{"compound": "K₂NaCoF₆ (potassium sodium cobalt fluoride)", "space_group": "No. 216", "method": "SevenNet-0 (machine-learned potential)", "remark": "doubtful: the cell and its end members may not have kept one structure", "energy of mixing from K3CoF6 and Na3CoF6 in the Fm-3m structure [meV/atom]": 56.19}